Calculated properties

amorphous form of InGaZnO4, O atom (neighbours Ga at 1.83 Å (which has 4 O), Ga at 1.90 Å (3 O), In at 2.27 Å (6 O); 4.88 Å from the defect) at an O vacancy holding one H (charge 0; as H on metal; the missing O was bonded to 2 Ga and 1 Zn; nearest metals Ga at 1.9 Å, Zn at 2.5 Å, Ga at 2.9 Å, Ga at 3.0 Å and In at 3.6 Å)
functional: HSE06 on r²SCAN geometries
remark: not checked against measurements; a learned potential made the glass; this form is never the stable one in HSE06
isotropic ¹⁷O hyperfine coupling: -25.9 MHz
principal ¹⁷O hyperfine value (smallest in size): -13.6 MHz
principal ¹⁷O hyperfine value (middle in size): -14.0 MHz
principal ¹⁷O hyperfine value (largest in size): -49.9 MHz

a 6-atom Pd cluster on hydroxylated α-Al2O3(0001), with 15.3 bridging OH per nm², lowest form found, unreacted with the surface
functional: DFT-PBEsol
remark: the same calculation in r2SCAN+rVV10 missed its lab check; may include a change of the surface itself; a cluster changed between flat and heaped in this method; the flat form may be barely stable, or a saddle; the flat form isn't level
binding energy per atom against isolated adatoms (positive if bound): 1.26 eV
energy to detach one atom as an isolated adatom: 1.70 eV
energy per atom relative to the bulk metal: 1.86 eV
binding energy per atom against free atoms (positive if bound): 2.59 eV
energy to split into adsorbed clusters of 4 and 2 atoms: 2.94 eV
energy to split into adsorbed clusters of 3 and 3 atoms: 3.37 eV